Computed values

Crystal  Theory  E − E_start [eV]
Si host + 1 F + 3 Si + 1 H (q = +2, config. 421228)  Ours   (PBEsol)  0.00